Computed values

gas-phase dissociation Zn(NMe2)⁺ → Zn + NMe2⁺ (rearranged); ωB97M-V//ωB97X-D3(BJ) (remark: not checked against measurements; the ion is at best metastable); reaction energy for dissociation at 0 K -1.19 eV
cubic Y2O3 (space group Ia-3), N on O's site next to a vacancy of Y, charge 0, spin 1, on the Y site with 6 O at a mean 2.28 Å, about C1 symmetry, nucleus: Y with 5 O at 2.18 to 2.31 Å and 1 N at 2.75 Å, 2.75 Å from the atom with the most spin; PBEsol on HSE06 geometries (remark: the isotropic part lacks core polarization); ⁸⁹Y isotropic hyperfine coupling constant -5.90 MHz; Y-89 axial HFCC b (A∥ = a_iso + 2b) -1.13 MHz
perovskite SrZrO₃ with 2 In substituting for Zr and 1 O vacancy per 8 formula units, unstressed, most stable arrangement identified, Pm space group; r2SCAN+rVV10 (remark: not checked against measurements); average length of the bonds to strontium 2.656 angstrom; minimum first-shell bond length R_min of Sr 2.426 angstrom; effective coordination number of Sr 7.3; largest strontium shift from the ideal position 0.25 angstrom; average length of the bonds to zirconium 2.097 angstrom; minimum first-shell bond length R_min of Zr 2.082 angstrom
anatase TiO2 (space group I41/amd), N on O's site, net spin 0 μB at charge +1 and 1 μB at charge 0, in a metastable form at charge +1; HSE06 (remark: one charge is never the lowest (negative U); a lower electronic state was found; such values missed their lab check); reorganisation energy λ for q = +1, starting at the q = 0 equilibrium geometry 0.83 eV; S (q = +1, from the q = 0 geometry) 17; effective phonon energy at charge +1, +1/0 configuration coordinate 41 meV; reorganisation energy λ for q = 0, starting at the q = +1 equilibrium geometry 1.01 eV; S (q = 0, from the q = +1 geometry) 19; effective phonon energy at charge 0, +1/0 configuration coordinate 48 meV
TiN (space group Fm-3m), Sb diffusion via vacancies, replacing titanium, with a titanium-site vacancy as its partner; RPBE on r2SCAN geometries (remark: not checked against measurements); solute–vacancy binding energy (positive = attractive) 0.34 eV
hydroxylated α-Al2O3(0001), with 15.3 bridging OH per nm², C atom (in a molecule with no bond to the surface; bonded to 3 H and C; one of 4 alike) of intact adsorbed Hf(NEtMe)4, coverage 0.73 per nm²; r2SCAN+rVV10; carbon–hydrogen bond length 1.09 angstrom; C–C bond length 1.53 angstrom; vertical distance above the highest heavy atom of the adsorbate-free surface 5.7 angstrom
amorphous In-Ga-Zn oxide (In:Ga:Zn = 3:1:2), Zn atom (bonded to 5 O; 3.69 Å from the defect) at an O vacancy holding two H (charge +2; as one H on metal and a hydroxyl; the missing O was bonded to 4 In; nearest metals In at 2.1 Å, In at 2.3 Å, In at 2.3 Å, In at 2.6 Å and Ga at 3.5 Å); LAK on r2SCAN geometries (remark: such values missed their lab check; a learned potential made the glass); QCC C_Q for Zn-67 18.6 MHz
amorphous Ga-Zn mixed oxide with a molar Ga-to-Zn ratio of 1:5, O atom (bonded to 1 Ga and 3 Zn at 1.87 to 2.12 Å), sample 5, generated by quenching, no defect introduced; HSE06 on r2SCAN geometries (remark: such values missed their lab check; a learned potential made the glass); ¹⁷O C_Q -3.17 MHz
Si-Si bond rupture of SiH(OH)-Si under attack by HF₂⁻ (with NH₄⁺) in aqueous solution, on an edge of a ten-atom cage of silicon with H caps, as on a (100) face (cluster model), microsolvated by 3 additional H2O, c(preassociated etchant) = 1 mol/L, associative path; B3LYP-D4/C-PCM (remark: this method missed its lab check); rise in G at 25 °C evaluated between the same two points as the ωB97M-V barrier 85.2 kJ mol⁻¹
InP (space group F-43m), ordered alloy with beryllium at a site fraction x = 1/8 on the indium sublattice, electrically neutral F-43m cell of In₇BeP₈, shear loading along [11-2] on (111), fully relaxed apart from the imposed shear; r²SCAN; strain normal to the shear plane at 21% shear strain -0.6 %; strain normal to the shear plane at 24.5% shear strain -0.8 %; strain normal to the shear plane at 28% shear strain -1.0 %; strain normal to the shear plane at 31.5% shear strain -1.3 %; strain normal to the shear plane at 35% shear strain -1.6 %; strain normal to the shear plane at 38.5% shear strain -1.8 %
gaseous Co(tBu-dad)2⁺, cation of: bis(1,4-di-tert-butyl-1,4-diazabutadiene)cobalt; ωB97M-V//ωB97X-D3(BJ) (remark: spin-contaminated); multiplicity of the electronic ground state 3
non-polar orthorhombic HfO₂ (space group Pbcn) co-doped with 6.25 cat.% Mg and 6.25 cat.% W, zero stress, one Hf₂₈Mg₂W₂O₆₄ special quasirandom structure (SQS); HSE06 on r2SCAN+rVV10 geometries (remark: not checked against measurements); theoretical E_gap (counting any defect levels) 4.3 eV